DFT results

gold hafnium sulfide Au₂HfS₃ (P-3m1)
functional: r²SCAN+rVV10
heat of formation: -0.89 eV atom⁻¹

mercury aluminum oxide HgAl₂O₄ (P2₁/c)
functional: r²SCAN+rVV10
computed Eg: 3.14 eV

Ti-Cu-Zn compound Ti₂CuZn₃ (P6₃/mmc), (11-22) face
functional: DFT (r2SCAN)
WF: 4.20 eV

GeSbAsSe₅ (P2₁)
functional: r²SCAN+rVV10
heat of formation: -0.23 eV atom⁻¹

barium copper sulfide BaCu₂S₂ (I4₁/amd)
functional: DFT (r2SCAN)
theoretical density: 4.36 g/cm³
decomposition energy ΔEd (compound minus competing phases): 49 meV per atom
cohesive energy Ec: 4.23 eV atom⁻¹

zirconium monoarsenide (ZrAs) (Fm-3m), no spin
functional: r²SCAN+rVV10
heat of formation: -1.29 eV atom⁻¹

tetragonal dimanganese boride (I4/mcm), double counting: fixed, bands: pbesol, kelvin: 300
functional: PBEsol+DMFT at 300 K with a fixed double counting
magnetic-ion character at the poorer band edge in DMFT, set to 0 if gapless or if a wide band determines the gap: 0.00 %

Ti4Cr2Sn2Ge3 (Ibam)
functional: DFT (r2SCAN)
theoretical density: 6.78 g/cm³
decomposition energy ΔEd (compound minus competing phases): 87 meV per atom
cohesive energy Ec: 4.37 eV atom⁻¹
Fermi-level density of states: 0.52 per eV per atom

Sc2TaS5 (P63/mmc)
functional: r²SCAN+rVV10
remark: the magnetic order is undecided
magnetic moment: 0.05 μB per atom

stannic sulfide (SnS₂) (P6₃/mmc)
functional: r²SCAN+rVV10
heat of formation: -0.21 eV atom⁻¹
experiment: SnS2 (hexagonal, P-3m1): formation enthalpy = -153.6 kJ/mol (298.15 K)

nickel iron selenide Ni₂FeSe₃ (Pmmn)
functional: r²SCAN+rVV10
magnetic moment: 0.00 μB per atom

Na₅BO₄(110) (I222)
functional: DFT (r2SCAN)
E_surf: 0.52 J m-2

TaPd2Se4 (Pnma)
functional: r²SCAN+rVV10
magnetic moment: 0.00 μB per atom

indium tungsten nitride InWN₃ (Cmme)
functional: r²SCANh
heat of formation: -0.15 eV atom⁻¹

Pa-Ni-Ag compound PaNiAg₄ (P2₁/m)
functional: DFT (r2SCAN)
heat of formation: 0.02 eV atom⁻¹

niobium chromium phosphide NbCrP₃ (P4/nmm)
functional: r²SCAN+rVV10
magnetic moment: 0.00 μB per atom